Calculated properties

HSE06 hybrid DFT run on wurtzite AlN (P63mc), C on N's site next to a vacancy of N, charge +1, spin 1/2, about Cs symmetry, nucleus: Al with 2 N at 1.84 Å and 1 C at 1.85 Å, 3.47 Å from the atom with the most spin (remark: the isotropic part lacks core polarization) finished: smallest-magnitude principal component of A(²⁷Al) = -14.0 MHz, ²⁷Al principal hyperfine constant Aii (middle in magnitude) = -24.4 MHz, largest-magnitude principal component of A(²⁷Al) = -26.8 MHz